First-principles data

RPBE//rev-vdW-DF2 run on the reaction MoOCl4* + B* → MoOCl3* + BCl* on Mo(110) precovered with 23.2 B per nm², 1.12 nm² cell (remark: the barrier may be too high, as the path starts above the reactants' lowest state; DFT didn't follow the whole path) finished: activation barrier for the back reaction starting from separately adsorbed products = 2.84 eV